Calculated properties

- C₁₉H₂₁NO₃ in P1: r2SCAN+rVV10 shifted to the HSE06 gap refractive index at 589 nm in a direction 9° from the b axis 1.69, RI at 589 nm (vibration direction 15° from a) 1.73, refractive index n for 589 nm light polarised almost normal to the a–b plane 1.84
- InIrSe₃ in R3̄: r2SCAN+rVV10 shifted to the HSE06 gap refractive index perpendicular to the c axis at 589 nm 3.66, index of refraction for c-polarized light (589 nm) 2.20
- TlHg₂MoF₆ in Immm: r2SCAN+U shifted to the HSE06 gap n_a(589 nm) 2.04, refractive index n_b at 589 nm 1.94, index of refraction for c-polarized light (589 nm) 1.95
- KGdHgTe₃ in Cmcm: r2SCAN+rVV10 shifted to the HSE06 gap n_a(589 nm) 3.29, refractive index n_b at 589 nm 3.06, index of refraction for c-polarized light (589 nm) 3.37
- CdMn(CO₃)₂ in R3̄: r2SCAN+U shifted to the HSE06 gap refractive index perpendicular to the c axis at 589 nm 1.84, index of refraction for c-polarized light (589 nm) 1.63
- FrTiPo2 in C2/c: r2SCAN+rVV10 shifted to the HSE06 gap refractive index at 589 nm in a direction 17° from the b axis 2.57, RI at 589 nm (vibration direction 30° from a) 2.60, index of refraction for c-polarized light (589 nm) 3.73
- K₂VH₂F₈ in P2₁/c: r2SCAN+U shifted to the HSE06 gap refractive index n_b at 589 nm 1.43, RI at 589 nm (6° from the c axis) 1.46, refractive index at 589 nm nearly normal to the bc plane 1.48
- RaSeF₆ in R3̄m: r2SCAN shifted to the HSE06 gap refractive index perpendicular to the c axis at 589 nm 1.73, index of refraction for c-polarized light (589 nm) 1.75
- MnGeOTe in P2₁/m: r2SCAN shifted to the HSE06 gap RI at 589 nm (11° from the c axis) 3.42, RI at 589 nm (vibration direction 12° from a) 3.91, refractive index n_b at 589 nm 4.55
- CaMnO₃ in P6₃22: r2SCAN+U shifted to the HSE06 gap refractive index perpendicular to the c axis at 589 nm 2.07, index of refraction for c-polarized light (589 nm) 2.37
- Ta₃NbS₆ in P6₃22: r2SCAN shifted to the HSE06 gap refractive index perpendicular to the c axis at 589 nm 3.88, index of refraction for c-polarized light (589 nm) 3.81
- HfVBr6 in P-31m: r2SCAN+U+rVV10 shifted to the HSE06 gap refractive index perpendicular to the c axis at 589 nm 2.02, index of refraction for c-polarized light (589 nm) 2.33
- RbTeSe in C2: r2SCAN+rVV10 shifted to the HSE06 gap RI at 589 nm (11° from the c axis) 2.52, refractive index n_b at 589 nm 3.31, RI at 589 nm (vibration direction 28° from a) 3.52
- Sr₂InMoO₆ in P2₁/c: r2SCAN+U shifted to the HSE06 gap refractive index at 589 nm nearly normal to the bc plane 2.34, refractive index n_b at 589 nm 2.35, RI at 589 nm (5° from the c axis) 2.37
- Tl₂SnTeO₆ in P3̄1c: r2SCAN+rVV10 shifted to the HSE06 gap refractive index perpendicular to the c axis at 589 nm 2.20, index of refraction for c-polarized light (589 nm) 2.15
- CsK₂Au₃P₂ in R3̄m: r2SCAN+rVV10 shifted to the HSE06 gap refractive index perpendicular to the c axis at 589 nm 4.01, index of refraction for c-polarized light (589 nm) 3.05
- C₃₆H₃₀N₄ in P1̄: r2SCAN+rVV10 shifted to the HSE06 gap refractive index at 589 nm in a direction 24° from the b axis 2.71, RI at 589 nm (vibration direction 21° from a) 1.46, refractive index n for 589 nm light polarised almost normal to the a–b plane 2.30
- SrGa2O4 in Ama2: r2SCAN shifted to the HSE06 gap n_a(589 nm) 1.74, refractive index n_b at 589 nm 1.76, index of refraction for c-polarized light (589 nm) 1.77
- Rb₂Tl₃NpS₆ in C2/m: r2SCAN shifted to the HSE06 gap + spin-orbit coupling RI at 589 nm (vibration direction 5° from a) 2.83, refractive index n_b at 589 nm 2.84, refractive index n for 589 nm light polarised almost normal to the a–b plane 3.23
- BPSe₄ in I4̄: r2SCAN shifted to the HSE06 gap refractive index perpendicular to the c axis at 589 nm 2.93, index of refraction for c-polarized light (589 nm) 2.78
- Y₂MgSnO₆ in R3: r2SCAN shifted to the HSE06 gap refractive index perpendicular to the c axis at 589 nm 1.94, index of refraction for c-polarized light (589 nm) 1.90
- KPuSe₄ in P4/nbm: r2SCAN+rVV10 shifted to the HSE06 gap refractive index perpendicular to the c axis at 589 nm 2.91, index of refraction for c-polarized light (589 nm) 2.35
- Bi2GeO5 in C2/c: r2SCAN shifted to the HSE06 gap + spin-orbit coupling RI at 589 nm (vibration direction 47° from a) 2.29, refractive index n_b at 589 nm 2.30, RI at 589 nm (15° from the c axis) 2.35
- Ba₃In₂WO₉ in P3̄m1: r2SCAN shifted to the HSE06 gap refractive index perpendicular to the c axis at 589 nm 2.12, index of refraction for c-polarized light (589 nm) 2.13